With DFT-r2SCAN, we obtain for the (001) surface plane of Rh4Ru in I4/m (slab thickness = 7.5 Å) a DOS near E_F (about ±0.2 eV) of 1.673 states/eV per atom.
With DFT-PBEsol, we obtain for the (100) surface plane of HfGeO4 in P-421m (slab thickness = 6.9 Å) a surface energy of 1.14 J/m².